Simulation summary

Formula; Space group; Case; Theory; Remark; Result
Nb3Mo3PbGe; R3; -; r²SCAN; -; bulk modulus B 204 GPa
CuRh2Ti3; P-3m1, No. 164; -; MACE-MPA-0 (machine-learned potential); -; lowest optical phonon frequency at Γ (imaginary shown as negative) -57.34 1/cm
GaAlS3; R3m, No. 160; -; rev-vdW-DF2; -; E_form -0.92 eV atom⁻¹
strontium dioxide; Pnma, No. 62; +1.5% biaxial strain in the (010) plane, other dimensions held; GGA-PBEsol; -; direction-averaged in-plane stress σ_ip (positive for tension) 2.013 GPa
Zn4Sc3Si2; P-62m, No. 189; -; r2SCAN+SOC; -; E_form -0.61 eV atom⁻¹
IrAl2BiO8; Cmmm; on the lattice of IrIn2BiO8; TM; -; "electronic DOS in a window of about ±0.4 eV centered on the Fermi energy 0.227 states/eV per atom; near-E_F spin polarization -14.19 %; maximum site-projected spin moment 0.979 Bohr magnetons"
manganese disulphide; P-3m1, No. 164; -; LDA; -; net magnetic moment μ 0.77 μ_B/atom
α-CW2; P-3m1, No. 164; -; r2SCAN+rVV10; -; atomic volume 12.5 Å³ per atom
Zr2Hf2S7Se; P3m1, No. 156; +2% uniaxial strain along [0001], other dimensions held; rev-vdW-DF2; -; "direction-averaged hole mass m_h (harmonic mean) 0.296 m₀; ΔE vs. the undeformed cell 0.812 meV atom⁻¹; uniaxial stress σ (positive in tension) 0.675 GPa"
Al3In3N5Sb; P3m1, No. 156; -; LDA; doubtful: it includes the strain energy of another functional's geometry; E_form -0.68 eV atom⁻¹
V3BaO8; C2/m, No. 12; -; PBEsol+DMFT; -; "maximum PM-phase persistent d-shell moment 0.925 Bohr magnetons; largest instantaneous d-shell magnetic moment 1.528 Bohr magnetons"
InCoSc2; P4/mmm, No. 123; -; r²SCAN; without LO-TO splitting; maximum zone-center phonon frequency (no LO-TO splitting) 264 1/cm
magnesium germanium diphosphide; I-42d, No. 122; +1% biaxial strain in the (001) plane; GGA-PBEsol; -; "direction-averaged hole mass m_h (harmonic mean) 0.266 m₀; median optical transition energy 4.079 eV; ΔE vs. the undeformed cell 0.934 meV atom⁻¹; direction-averaged in-plane stress σ_ip (positive for tension) 0.697 GPa"
Ba2CuOsO6; I4/m; -; LDA; -; theoretical band gap E_g 0.00 eV
Zn2PtGe; P6_3/mmc, No. 194; -1.5% biaxial strain in the (0001) plane; r²SCAN; -; "cell parameter a 4.231 Å; lattice constant c 8.022 Å; crystal density 10.64 g/cm^3; average distance from each atom to its closest neighbor 2.531 Å; shortest Zn–neighbor distance in the first coordination shell 2.620 Å; d_max from Zn to its first coordination shell 2.811 Å"
Li14MnCuO9; P3; +1% biaxial strain in the (0001) plane; r2SCAN+rVV10; doubtful: the run may have ended in a false, metastable or unconverged electronic or spin state; net magnetic moment μ 0.20 μ_B/atom